DFT results

DLPNO-CCSD(T)/CBS//B3LYP-D4 plus ωB97M-V/SMD solvation with no outer waters run on the aqueous equilibrium [Zn(H2O)6]²⁺ + H2PO2⁻ ⇌ [Zn(H2PO2)(H2O)5]⁺ + H2O, ligand, in any protonation state: hypophosphite (remark: the same calculation in ωB97M-V/SMD missed its lab check; the method's mean absolute error on like measurements is 9.5 log units) finished: log10 of the binding constant at 25 °C = 6.6